{"formula": "ordered InSb0.25As0.75", "sg": "No. 215", "xc": "DFT-PBEsol", "energy of mixing from InAs and InSb in the F-43m structure [meV/atom]": 16.68}